Computed values

Rb2LiMnCl6 (space group P-3m1)
functional: r2SCAN+U+rVV10
magnetic moment: 0.40 μB/atom